Calculated properties

With PBEsol+D3(BJ), we obtain for ZnP₂(100) surface in Pna2₁ (film thickness 4.6 Å) a surface energy σ of 0.91 J m⁻².

Calculations on Sc₄C₃ in I4̄3d with HSE06 yield a calculated widest band gap in the vicinity of the Fermi level of 1.051 eV and a calculated gap between the highest occupied and lowest unoccupied levels of 1.051 eV.

With r²SCAN+D3(BJ)+SOC, we obtain for Pt₃Sn(0001) surface in P6₃/mmc (film thickness 6.9 Å) an E_vac − E_F of 5.15 eV.

With r2SCAN, we obtain for NpBr₃(0001) surface in P6₃/m (film thickness 8.7 Å) a magnetization M of 1.00 μB per atom.

With LDA, we obtain for the neutral point defect S_Ni in NiAgS₄ in P2/c (24-atom simulation cell, with respect to the elemental phases) (remark: doubtful: it includes the strain energy of another functional's geometry) an energy of formation of 1.23 eV.

With HSE12, we obtain for Y₂CN₂O₂(112̄0) surface in P3̄m1 (film thickness 3.7 Å) an electron affinity χ of 1.30 eV.

Calculations on In₂Al₃P₄Sb(112̄0) surface in R3m (film thickness 8.2 Å) with sX-LDA yield an electron affinity χ of 4.19 eV.

Calculations on IrRhPd in P3̄m1 with r2SCAN yield an atomic volume of 14.3 A^3/atom.

With PBEsol, we obtain for Co₅Pt₇ in Cm a unit cell dimension a of 11.31 angstrom, a unit-cell parameter b of 3.761 angstrom and a c of 8.415 angstrom.

With SOGGA, we obtain for TiTaMo₂(010) surface in Cmcm (film thickness 8.9 Å) a mean density of states in a window of roughly ±0.2 eV centred on E_F of 1.093 states/eV per atom.

With r2SCAN, we obtain for HgZn₄S₄Se(100) surface in Imm2 (film thickness 7.8 Å) an E_vac − E_VBM of 5.88 eV.

Calculations on Ru₂Si in Pnma with PBEsol yield an E_f of -0.43 eV/atom.